## AuAg4Sc5 (P4/mmm)
r²SCAN results
formation energy per atom: -0.39 eV/atom

## GeOCl2 (Pnna)
r²SCAN+rVV10 results
formation energy per atom: -1.36 eV/atom

## VNiAg2Se4 (P-42m)
r²SCAN+rVV10 results
formation energy per atom: -0.40 eV/atom

## Ca2Rh4PtSb3 (P-4m2)
r²SCAN results
formation energy per atom: -0.69 eV/atom

## Ga4Cu8Y (I4/mmm)
r²SCAN results
formation energy per atom: -0.20 eV/atom

## MoW2 (I4/mmm)
r²SCAN results
formation energy per atom: 0.00 eV/atom

## Zn6Co6Zr (Immm)
r²SCAN results
formation energy per atom: -0.12 eV/atom

## ThCs2At6 (Fm-3m)
r²SCAN+rVV10 results
formation energy per atom: -1.38 eV/atom